Computed values

DFT (LDA) predicts that cubic AgAu (Fd-3m) (remark: doubtful: it includes the strain energy of another functional's geometry) has a ΔE relative to the R-3m configuration of -0.133 meV per atom.